Relaxed structures from a DFT study of these cases:
- dicarbonyl(cyclopentadienyl)(ethyl)ruthenium adsorbed on a full inhibitor layer of acetic acid (bound by AcOH → C2H3O2* + ½ H2; 5.6 per nm²) on bare TiN(100)
- the reaction RuCpEt(CO)2 → Ru(C5H5)Et(CO)* + CO* (RuCpEt(CO)2 = dicarbonyl(cyclopentadienyl)(ethyl)ruthenium) at a full inhibitor layer of acetic acid (bound by AcOH → C2H3O2* + ½ H2; 5.6 per nm²) on bare TiN(100)
- the reaction RuCpEt(CO)2 → Ru(C5H5)(CO)2* + Et* (RuCpEt(CO)2 = dicarbonyl(cyclopentadienyl)(ethyl)ruthenium) at a full inhibitor layer of acetic acid (bound by AcOH → C2H3O2* + ½ H2; 5.6 per nm²) on bare TiN(100)
- the reaction [C2H3O2]* + RuCpEt(CO)2 → [C2H3O2]Ru(C5H5)Et(CO)* + CO (RuCpEt(CO)2 = dicarbonyl(cyclopentadienyl)(ethyl)ruthenium) at a full inhibitor layer of acetic acid (bound by AcOH → C2H3O2* + ½ H2; 5.6 per nm²) on bare TiN(100)
- dicarbonyl(cyclopentadienyl)(ethyl)ruthenium adsorbed on a full inhibitor layer of acetic acid (bound by AcOH → C2H3O2* + ½ H2; 5.6 per nm²), less one molecule per cell, on bare TiN(100)
- the reaction RuCpEt(CO)2 → Ru(C5H5)(CO)2* + Et* (RuCpEt(CO)2 = dicarbonyl(cyclopentadienyl)(ethyl)ruthenium) at a full inhibitor layer of acetic acid (bound by AcOH → C2H3O2* + ½ H2; 5.6 per nm²), less one molecule per cell, on bare TiN(100)
- the reaction RuCpEt(CO)2 → Ru(C5H5)Et(CO)* + CO* (RuCpEt(CO)2 = dicarbonyl(cyclopentadienyl)(ethyl)ruthenium) at a full inhibitor layer of acetic acid (bound by AcOH → C2H3O2* + ½ H2; 5.6 per nm²), less one molecule per cell, on bare TiN(100)
- the reaction [C2H3O2]* + RuCpEt(CO)2 → [C2H3O2]Ru(C5H5)Et(CO)* + CO (RuCpEt(CO)2 = dicarbonyl(cyclopentadienyl)(ethyl)ruthenium) at a full inhibitor layer of acetic acid (bound by AcOH → C2H3O2* + ½ H2; 5.6 per nm²), less one molecule per cell, on bare TiN(100)

They can include metastable forms and reference structures, such as a clean host or a free molecule. Learned potentials proposed many of the starting structures, and made any amorphous part.

A slab (C27H37N80O20RuTi80), relaxed in r2SCAN+rVV10 with the first 80 atoms held:
245
Lattice="13.3585 0 0 0 13.3585 0 0 0 30" pbc="T T F"
N 0 0 6
N 6.679 0 6
Ti 4.676 0.668 6
Ti 11.355 0.668 6
N 2.672 1.336 6
N 9.351 1.336 6
Ti 0.668 2.004 6
Ti 7.347 2.004 6
N 5.343 2.672 6
N 12.023 2.672 6
Ti 3.34 3.34 6
Ti 10.019 3.34 6
N 1.336 4.008 6
N 8.015 4.008 6
Ti 6.011 4.676 6
Ti 12.691 4.676 6
N 4.008 5.343 6
N 10.687 5.343 6
Ti 2.004 6.011 6
Ti 8.683 6.011 6
N 0 6.679 6
N 6.679 6.679 6
Ti 4.676 7.347 6
Ti 11.355 7.347 6
N 2.672 8.015 6
N 9.351 8.015 6
Ti 0.668 8.683 6
Ti 7.347 8.683 6
N 5.343 9.351 6
N 12.023 9.351 6
Ti 3.34 10.019 6
Ti 10.019 10.019 6
N 1.336 10.687 6
N 8.015 10.687 6
Ti 6.011 11.355 6
Ti 12.691 11.355 6
N 4.008 12.023 6
N 10.687 12.023 6
Ti 2.004 12.691 6
Ti 8.683 12.691 6
Ti 0 0 8.112
Ti 6.679 0 8.112
N 4.676 0.668 8.112
N 11.355 0.668 8.112
Ti 2.672 1.336 8.112
Ti 9.351 1.336 8.112
N 0.668 2.004 8.112
N 7.347 2.004 8.112
Ti 5.343 2.672 8.112
Ti 12.023 2.672 8.112
N 3.34 3.34 8.112
N 10.019 3.34 8.112
Ti 1.336 4.008 8.112
Ti 8.015 4.008 8.112
N 6.011 4.676 8.112
N 12.691 4.676 8.112
Ti 4.008 5.343 8.112
Ti 10.687 5.343 8.112
N 2.004 6.011 8.112
N 8.683 6.011 8.112
Ti 0 6.679 8.112
Ti 6.679 6.679 8.112
N 4.676 7.347 8.112
N 11.355 7.347 8.112
Ti 2.672 8.015 8.112
Ti 9.351 8.015 8.112
N 0.668 8.683 8.112
N 7.347 8.683 8.112
Ti 5.343 9.351 8.112
Ti 12.023 9.351 8.112
N 3.34 10.019 8.112
N 10.019 10.019 8.112
Ti 1.336 10.687 8.112
Ti 8.015 10.687 8.112
N 6.011 11.355 8.112
N 12.691 11.355 8.112
Ti 4.008 12.023 8.112
Ti 10.687 12.023 8.112
N 2.004 12.691 8.112
N 8.683 12.691 8.112
Ti 4.674 0.668 10.221
Ti 11.37 0.656 10.245
N 9.354 1.331 10.238
Ti 0.666 2.007 10.23
Ti 7.338 2 10.212
N 5.342 2.672 10.245
N 12.022 2.671 10.245
Ti 3.343 3.347 10.222
Ti 10.024 3.356 10.232
Ti 6.015 4.677 10.21
Ti 12.697 4.678 10.247
Ti 2.001 6.014 10.228
Ti 8.68 6.002 10.222
Ti 11.36 7.338 10.229
Ti 4.666 7.357 10.223
Ti 0.669 8.692 10.229
Ti 7.348 8.678 10.228
Ti 3.341 10.025 10.237
Ti 10.016 10.012 10.224
Ti 6.01 11.353 10.217
Ti 12.69 11.358 10.221
Ti 2.003 12.7 10.227
Ti 8.677 12.667 10.231
N 6.68 13.355 10.25
N 0.003 0.002 10.257
N 2.672 1.343 10.253
N 1.336 4.009 10.261
N 8.016 4.001 10.252
N 4.008 5.349 10.252
N 10.689 5.345 10.256
N 0.003 6.682 10.262
N 6.675 6.68 10.252
N 2.668 8.021 10.26
N 9.352 8.006 10.26
N 5.343 9.352 10.257
N 12.021 9.35 10.256
N 1.339 10.694 10.258
N 8.013 10.678 10.254
N 4.007 12.025 10.257
N 10.684 12.019 10.257
Ti 9.355 1.32 12.221
N 6.013 4.673 12.242
N 6.013 11.355 12.248
N 4.672 0.702 12.285
N 0.651 1.996 12.299
N 7.363 1.969 12.282
Ti 5.356 2.675 12.344
Ti 12.016 2.679 12.297
N 3.37 3.36 12.288
N 2.018 5.993 12.294
N 8.653 5.985 12.298
N 4.659 7.377 12.288
N 11.38 7.358 12.29
N 7.357 8.643 12.295
N 0.655 8.72 12.301
N 9.989 9.991 12.281
N 12.688 11.359 12.254
N 2.034 12.718 12.293
Ti 13.349 0 12.367
N 11.347 0.66 12.389
Ti 2.673 1.356 12.362
N 10.007 3.33 12.352
Ti 1.343 4.002 12.375
Ti 8.014 3.99 12.362
N 12.699 4.681 12.359
Ti 4.013 5.35 12.354
Ti 10.679 5.335 12.365
Ti 0.008 6.678 12.38
Ti 6.671 6.665 12.359
Ti 2.661 8.036 12.375
Ti 9.343 7.985 12.371
Ti 5.342 9.356 12.367
Ti 12.025 9.361 12.36
N 3.343 10.031 12.367
Ti 1.343 10.709 12.367
Ti 8.013 10.671 12.364
Ti 4.017 12.043 12.366
Ti 10.682 12.019 12.367
N 8.68 12.686 12.368
Ti 6.682 13.351 12.354
O 2.604 1.697 14.392
O 5.659 2.82 14.381
O 1.585 3.704 14.403
O 7.702 3.763 14.384
O 4.309 5.543 14.379
O 10.577 5.662 14.373
O 6.322 6.545 14.386
O 0.325 6.867 14.403
O 9.549 7.662 14.404
O 2.34 7.868 14.39
O 5.696 9.485 14.393
O 11.798 9.637 14.387
O 7.725 10.455 14.387
O 1.238 11.06 14.39
O 10.741 11.618 14.389
O 4.33 12.268 14.394
O 0.218 13.064 14.403
O 6.361 13.237 14.389
O 11.927 2.831 14.562
C 10.207 6.725 14.948
C 11.097 10.536 14.939
C 2.227 2.765 14.956
C 6.695 3.255 14.958
C 5.265 6.143 14.951
C 1.337 7.368 14.975
C 6.746 9.895 14.962
C 0.858 12.121 14.957
C 5.316 12.817 14.963
C 11.516 2.71 15.639
H 9.231 0.156 15.782
H 11.853 13.04 16.052
H 9.877 9.459 16.234
H 11.438 7.664 16.338
C 10.612 10.259 16.331
C 2.637 2.954 16.387
H 3.682 3.274 16.358
C 5.107 6.434 16.416
C 10.65 6.909 16.365
C 6.864 9.678 16.444
C 1.217 12.274 16.409
C 6.762 3.161 16.455
C 1.374 7.342 16.476
H 4.553 7.375 16.486
H 2.306 12.248 16.475
C 5.223 13.001 16.453
H 4.556 0.489 16.634
H 7.413 8.741 16.585
C 9.798 0.274 16.695
H 7.626 2.547 16.712
H 11.06 5.986 16.754
H 1.954 6.465 16.776
H 10.136 11.127 16.772
H 0.844 13.215 16.807
C 11.198 13.355 16.849
H 2.583 2.013 16.934
H 5.855 2.727 16.87
H 2.042 3.723 16.871
H 6.947 4.149 16.878
H 13.126 4.67 16.899
H 4.521 5.657 16.905
H 6.073 6.561 16.899
H 0.373 7.248 16.891
H 1.879 8.23 16.852
H 5.883 9.576 16.903
H 7.438 10.48 16.906
H 4.784 12.119 16.917
H 6.201 13.218 16.879
H 9.842 7.273 16.998
H 11.425 9.898 16.961
H 0.83 11.429 16.982
Ru 10.915 2.19 17.301
C 9.981 3.736 17.728
H 0.147 2.35 17.84
C 9.306 0.688 17.954
C 13.027 4.442 17.964
O 9.319 4.624 18.051
C 11.542 0.211 18.206
H 8.29 0.978 18.176
C 12.694 2.985 18.207
H 0.616 4.715 18.448
H 12.262 5.105 18.375
H 12.526 0.1 18.634
C 10.382 0.662 18.899
H 12.579 2.793 19.277
H 10.314 0.9 19.948

A slab (C27H37N80O20RuTi80), relaxed in r2SCAN+rVV10 with the first 80 atoms held:
245
Lattice="13.3585 0 0 0 13.3585 0 0 0 30" pbc="T T F"
N 0 0 6
N 6.679 0 6
Ti 4.676 0.668 6
Ti 11.355 0.668 6
N 2.672 1.336 6
N 9.351 1.336 6
Ti 0.668 2.004 6
Ti 7.347 2.004 6
N 5.343 2.672 6
N 12.023 2.672 6
Ti 3.34 3.34 6
Ti 10.019 3.34 6
N 1.336 4.008 6
N 8.015 4.008 6
Ti 6.011 4.676 6
Ti 12.691 4.676 6
N 4.008 5.343 6
N 10.687 5.343 6
Ti 2.004 6.011 6
Ti 8.683 6.011 6
N 0 6.679 6
N 6.679 6.679 6
Ti 4.676 7.347 6
Ti 11.355 7.347 6
N 2.672 8.015 6
N 9.351 8.015 6
Ti 0.668 8.683 6
Ti 7.347 8.683 6
N 5.343 9.351 6
N 12.023 9.351 6
Ti 3.34 10.019 6
Ti 10.019 10.019 6
N 1.336 10.687 6
N 8.015 10.687 6
Ti 6.011 11.355 6
Ti 12.691 11.355 6
N 4.008 12.023 6
N 10.687 12.023 6
Ti 2.004 12.691 6
Ti 8.683 12.691 6
Ti 0 0 8.112
Ti 6.679 0 8.112
N 4.676 0.668 8.112
N 11.355 0.668 8.112
Ti 2.672 1.336 8.112
Ti 9.351 1.336 8.112
N 0.668 2.004 8.112
N 7.347 2.004 8.112
Ti 5.343 2.672 8.112
Ti 12.023 2.672 8.112
N 3.34 3.34 8.112
N 10.019 3.34 8.112
Ti 1.336 4.008 8.112
Ti 8.015 4.008 8.112
N 6.011 4.676 8.112
N 12.691 4.676 8.112
Ti 4.008 5.343 8.112
Ti 10.687 5.343 8.112
N 2.004 6.011 8.112
N 8.683 6.011 8.112
Ti 0 6.679 8.112
Ti 6.679 6.679 8.112
N 4.676 7.347 8.112
N 11.355 7.347 8.112
Ti 2.672 8.015 8.112
Ti 9.351 8.015 8.112
N 0.668 8.683 8.112
N 7.347 8.683 8.112
Ti 5.343 9.351 8.112
Ti 12.023 9.351 8.112
N 3.34 10.019 8.112
N 10.019 10.019 8.112
Ti 1.336 10.687 8.112
Ti 8.015 10.687 8.112
N 6.011 11.355 8.112
N 12.691 11.355 8.112
Ti 4.008 12.023 8.112
Ti 10.687 12.023 8.112
N 2.004 12.691 8.112
N 8.683 12.691 8.112
Ti 11.366 0.647 10.243
Ti 4.673 0.67 10.223
N 9.356 1.332 10.245
Ti 0.673 2.002 10.23
Ti 7.342 1.998 10.218
N 5.343 2.672 10.246
Ti 3.342 3.347 10.221
Ti 10.016 3.357 10.237
Ti 6.015 4.677 10.209
Ti 12.695 4.685 10.248
Ti 2 6.011 10.226
Ti 8.681 6.004 10.225
Ti 11.358 7.339 10.225
Ti 4.665 7.356 10.222
Ti 0.669 8.685 10.225
Ti 7.345 8.68 10.223
Ti 3.343 10.024 10.234
Ti 10.016 10.017 10.221
Ti 6.012 11.356 10.217
Ti 12.692 11.357 10.22
Ti 2.006 12.699 10.226
Ti 8.68 12.673 10.235
N 0.004 0 10.26
N 2.673 1.343 10.256
N 12.022 2.671 10.252
N 1.334 4.008 10.259
N 8.014 4.002 10.252
N 4.008 5.349 10.252
N 10.688 5.345 10.261
N 0.002 6.682 10.26
N 6.675 6.681 10.251
N 2.668 8.02 10.26
N 9.35 8.009 10.253
N 12.021 9.35 10.252
N 5.342 9.353 10.256
N 1.34 10.69 10.252
N 8.013 10.681 10.254
N 4.008 12.026 10.257
N 10.685 12.017 10.259
N 6.681 13.357 10.253
Ti 9.362 1.32 12.243
N 6.007 4.676 12.238
N 6.012 11.357 12.247
N 4.671 0.703 12.286
N 0.647 1.992 12.31
N 7.363 1.974 12.293
Ti 5.352 2.673 12.347
Ti 12.017 2.674 12.263
N 3.368 3.36 12.289
N 2.017 5.991 12.289
N 8.651 5.993 12.299
N 4.658 7.378 12.286
N 11.377 7.363 12.286
N 7.354 8.648 12.285
N 0.657 8.713 12.295
N 9.989 9.994 12.28
N 12.691 11.351 12.252
N 2.039 12.711 12.287
N 11.356 0.661 12.382
Ti 2.672 1.363 12.366
N 10.012 3.336 12.361
Ti 1.343 4.006 12.371
Ti 8.006 3.991 12.355
N 12.69 4.673 12.378
Ti 4.015 5.348 12.356
Ti 10.677 5.355 12.375
Ti 0.006 6.678 12.377
Ti 6.672 6.669 12.356
Ti 2.661 8.028 12.379
Ti 9.339 8.004 12.358
Ti 5.34 9.357 12.368
Ti 12.024 9.353 12.355
N 3.345 10.027 12.363
Ti 1.349 10.691 12.357
Ti 8.011 10.677 12.366
Ti 4.016 12.045 12.369
Ti 10.682 12.007 12.374
N 8.683 12.685 12.371
Ti 0.001 13.344 12.373
Ti 6.684 13.354 12.363
O 2.593 1.721 14.408
O 5.627 2.824 14.39
O 1.571 3.726 14.395
O 7.633 3.831 14.377
O 4.314 5.554 14.381
O 10.525 5.761 14.383
O 6.322 6.563 14.38
O 0.324 6.832 14.39
O 9.467 7.739 14.394
O 2.332 7.842 14.394
O 5.691 9.496 14.387
O 11.835 9.61 14.377
O 7.716 10.471 14.378
O 1.262 10.974 14.38
O 10.783 11.593 14.393
O 4.318 12.28 14.39
O 0.268 12.982 14.379
O 6.347 13.249 14.389
C 5.263 6.17 14.949
C 2.18 2.776 14.971
C 6.637 3.317 14.966
C 10.02 6.759 14.971
C 1.341 7.311 14.972
C 6.73 9.933 14.959
C 11.226 10.552 14.96
C 0.856 12.02 14.954
C 5.29 12.851 14.962
H 9.592 3.833 15.327
H 12.257 4.159 15.271
C 10.324 3.054 15.426
C 11.731 3.222 15.382
H 0.01 1.681 15.514
C 12.321 1.922 15.527
C 11.28 0.972 15.632
H 9.056 1.198 15.594
C 10.036 1.657 15.568
H 11.405 13.267 15.713
C 2.445 2.939 16.439
C 5.097 6.499 16.403
H 4.574 7.459 16.442
C 10.982 10.407 16.433
C 1.121 12.161 16.424
C 5.169 13.109 16.436
H 4.683 0.724 16.545
C 6.687 3.271 16.467
H 3.379 3.501 16.527
C 10.12 6.786 16.468
C 1.392 7.198 16.467
C 6.817 9.782 16.45
H 10.045 9.854 16.542
H 2.056 12.719 16.521
H 7.304 8.823 16.648
H 1.916 6.268 16.705
H 11.054 7.293 16.724
H 7.214 2.359 16.763
H 2.568 1.976 16.932
H 5.687 3.231 16.893
H 1.655 3.518 16.915
H 7.246 4.117 16.862
H 4.482 5.757 16.908
H 10.163 5.776 16.872
H 6.061 6.609 16.894
H 0.389 7.138 16.884
H 9.297 7.349 16.904
H 1.952 8.026 16.897
H 5.827 9.762 16.899
H 11.777 9.83 16.901
H 7.43 10.572 16.88
H 1.249 11.187 16.893
H 10.863 11.375 16.918
H 4.546 12.355 16.912
H 0.333 12.735 16.912
H 6.15 13.16 16.905
Ru 11.133 2.371 17.435
H 10.126 0.059 18.236
H 11.884 13.344 18.359
C 12.49 2.984 18.529
C 9.861 3.189 18.496
C 11.006 0.582 18.623
O 9.047 3.733 19.109
O 0 3.396 19.169
C 10.912 0.724 20.13
H 10.026 1.286 20.432
H 11.781 1.241 20.544
H 10.856 13.101 20.616

A slab (C18H27N80O18Ti80), relaxed in r2SCAN+rVV10 with the first 80 atoms held:
223
Lattice="13.3585 0 0 0 13.3585 0 0 0 25" pbc="T T F"
N 0 0 6
N 6.679 0 6
Ti 4.676 0.668 6
Ti 11.355 0.668 6
N 2.672 1.336 6
N 9.351 1.336 6
Ti 0.668 2.004 6
Ti 7.347 2.004 6
N 5.343 2.672 6
N 12.023 2.672 6
Ti 3.34 3.34 6
Ti 10.019 3.34 6
N 1.336 4.008 6
N 8.015 4.008 6
Ti 6.011 4.676 6
Ti 12.691 4.676 6
N 4.008 5.343 6
N 10.687 5.343 6
Ti 2.004 6.011 6
Ti 8.683 6.011 6
N 0 6.679 6
N 6.679 6.679 6
Ti 4.676 7.347 6
Ti 11.355 7.347 6
N 2.672 8.015 6
N 9.351 8.015 6
Ti 0.668 8.683 6
Ti 7.347 8.683 6
N 5.343 9.351 6
N 12.023 9.351 6
Ti 3.34 10.019 6
Ti 10.019 10.019 6
N 1.336 10.687 6
N 8.015 10.687 6
Ti 6.011 11.355 6
Ti 12.691 11.355 6
N 4.008 12.023 6
N 10.687 12.023 6
Ti 2.004 12.691 6
Ti 8.683 12.691 6
Ti 0 0 8.112
Ti 6.679 0 8.112
N 4.676 0.668 8.112
N 11.355 0.668 8.112
Ti 2.672 1.336 8.112
Ti 9.351 1.336 8.112
N 0.668 2.004 8.112
N 7.347 2.004 8.112
Ti 5.343 2.672 8.112
Ti 12.023 2.672 8.112
N 3.34 3.34 8.112
N 10.019 3.34 8.112
Ti 1.336 4.008 8.112
Ti 8.015 4.008 8.112
N 6.011 4.676 8.112
N 12.691 4.676 8.112
Ti 4.008 5.343 8.112
Ti 10.687 5.343 8.112
N 2.004 6.011 8.112
N 8.683 6.011 8.112
Ti 0 6.679 8.112
Ti 6.679 6.679 8.112
N 4.676 7.347 8.112
N 11.355 7.347 8.112
Ti 2.672 8.015 8.112
Ti 9.351 8.015 8.112
N 0.668 8.683 8.112
N 7.347 8.683 8.112
Ti 5.343 9.351 8.112
Ti 12.023 9.351 8.112
N 3.34 10.019 8.112
N 10.019 10.019 8.112
Ti 1.336 10.687 8.112
Ti 8.015 10.687 8.112
N 6.011 11.355 8.112
N 12.691 11.355 8.112
Ti 4.008 12.023 8.112
Ti 10.687 12.023 8.112
N 2.004 12.691 8.112
N 8.683 12.691 8.112
Ti 11.365 0.642 10.232
Ti 4.672 0.67 10.223
N 9.355 1.331 10.238
Ti 0.68 2.002 10.22
Ti 7.338 1.999 10.214
N 5.343 2.673 10.248
N 12.022 2.671 10.242
Ti 3.344 3.349 10.223
Ti 10.012 3.361 10.229
Ti 6.019 4.676 10.213
Ti 12.698 4.692 10.24
Ti 2.001 6.013 10.228
Ti 8.683 6.003 10.225
Ti 11.358 7.338 10.23
Ti 4.665 7.356 10.224
Ti 0.667 8.688 10.23
Ti 7.347 8.678 10.227
Ti 3.34 10.025 10.236
Ti 10.017 10.016 10.225
Ti 6.01 11.353 10.217
Ti 12.691 11.357 10.22
Ti 2.003 12.698 10.225
Ti 8.676 12.669 10.231
N 0.003 0.001 10.255
N 2.675 1.343 10.254
N 1.336 4.009 10.259
N 8.014 4.001 10.252
N 4.009 5.349 10.253
N 10.689 5.345 10.262
N 0.003 6.685 10.263
N 6.676 6.68 10.253
N 2.667 8.021 10.261
N 9.352 8.008 10.257
N 12.021 9.35 10.257
N 5.342 9.352 10.257
N 1.339 10.691 10.258
N 8.013 10.678 10.255
N 4.007 12.026 10.256
N 10.684 12.016 10.257
N 6.679 13.355 10.253
Ti 9.357 1.319 12.224
Ti 12.017 2.672 12.231
N 6.013 4.673 12.244
N 6.011 11.356 12.247
N 4.67 0.704 12.286
N 0.644 1.995 12.295
N 7.364 1.97 12.284
N 3.368 3.36 12.293
N 2.017 5.991 12.293
N 8.654 5.987 12.297
N 4.659 7.377 12.288
N 11.378 7.359 12.297
N 7.355 8.645 12.29
N 0.655 8.719 12.3
N 9.988 9.995 12.287
N 12.688 11.359 12.25
N 2.034 12.717 12.287
Ti 13.351 0.001 12.37
N 11.352 0.669 12.38
Ti 2.675 1.36 12.363
Ti 5.358 2.676 12.352
N 10.021 3.325 12.368
Ti 1.341 4.003 12.373
Ti 8.018 3.988 12.361
N 12.691 4.668 12.372
Ti 4.013 5.348 12.356
Ti 10.684 5.339 12.382
Ti 0.006 6.68 12.381
Ti 6.672 6.665 12.358
Ti 2.661 8.035 12.377
Ti 9.345 7.993 12.368
Ti 5.34 9.355 12.368
Ti 12.02 9.359 12.365
N 3.341 10.031 12.368
Ti 1.341 10.707 12.37
Ti 8.013 10.673 12.366
Ti 4.013 12.041 12.366
Ti 10.681 12.016 12.375
N 8.681 12.686 12.366
Ti 6.68 13.351 12.362
O 2.582 1.696 14.4
O 5.669 2.825 14.39
O 1.536 3.688 14.394
O 7.708 3.774 14.385
O 4.311 5.546 14.383
O 10.514 5.676 14.394
O 6.326 6.544 14.385
O 0.327 6.858 14.394
O 9.484 7.676 14.397
O 2.34 7.86 14.394
O 5.691 9.491 14.389
O 11.824 9.653 14.382
O 7.718 10.463 14.382
O 1.217 11.057 14.386
O 10.801 11.654 14.391
O 4.307 12.271 14.387
O 0.212 13.066 14.385
O 6.336 13.241 14.387
C 2.132 2.731 14.969
C 6.702 3.27 14.964
C 5.269 6.144 14.952
C 10.015 6.682 14.973
C 1.341 7.344 14.972
C 6.733 9.922 14.96
C 11.234 10.613 14.96
C 0.804 12.105 14.958
C 5.281 12.839 14.958
C 2.361 2.87 16.447
C 5.119 6.439 16.417
C 6.826 9.757 16.45
C 11.002 10.483 16.437
C 1.072 12.242 16.428
C 5.16 13.088 16.434
H 4.68 0.706 16.549
C 6.767 3.169 16.463
C 10.096 6.714 16.472
C 1.381 7.264 16.47
H 4.609 7.405 16.486
H 2.023 12.775 16.52
H 3.296 3.425 16.568
H 7.319 8.798 16.635
H 10.081 9.907 16.561
H 7.3 2.248 16.71
H 1.892 6.334 16.734
H 11.021 7.233 16.738
H 2.468 1.897 16.922
H 5.769 3.115 16.895
H 1.56 3.444 16.907
H 7.33 4.004 16.876
H 4.499 5.69 16.906
H 10.139 5.705 16.874
H 6.09 6.524 16.901
H 0.373 7.229 16.88
H 9.261 7.272 16.892
H 1.947 8.097 16.882
H 5.836 9.727 16.901
H 11.815 9.932 16.907
H 7.435 10.546 16.885
H 1.178 11.266 16.896
H 10.867 11.459 16.897
H 4.53 12.334 16.902
H 0.298 12.836 16.91
H 6.141 13.129 16.903
